Simulation summary

According to optB88-vdW//rev-vdW-DF2, MoO2(C5H7O2)2 on the Mo(321) surface precovered with 5.4 Si per nm² (1.67 nm² cell, acac: acetylacetonate) (remark: the same calculation in rev-vdW-DF2 missed its lab check on clean surfaces) has an adsorption energy, with more negative values meaning stronger binding of -4.11 eV.